Calculated properties

crystal & case & functional & remark & Arrhenius activation energy of the reaction from the adsorbed state (250 °C) [eV] & log10 of the rate constant of the reaction from the adsorbed state in s⁻¹ (250 °C) & log10 of the reverse rate constant in s⁻¹ (250 °C) & log10 of the reaction probability per collision (250 °C) \\
\hline
bare W(110) & reaction Hf(MeCp)2Me(OMe) → C14H19HfO* + H* (by C-H scission; Hf(MeCp)2Me(OMe) = methoxo(methyl)bis(methylcyclopentadienyl)hafnium) at a full inhibitor layer of butanethiol (bound by BuSH → C4H9S* + ½ H2; 6.1 per nm²), less one molecule per cell,, 1.48 nm² cell, gas at 10 Pa & transition-state theory on rev-vdW-DF2//r2SCAN+rVV10 & not checked against measurements; an unconfirmed saddle; the reference layer relaxed to a lower form; with estimated vibrations & 2.07 & -9.3 & 8.8 & -23.0 \\